Simulation summary

FeRhIrPt (Pmmm) by r²SCAN+SOC -> orbital moments (spins along a, Fe) 0.051 μB, orbital moments (spins along c, Fe) 0.088 μB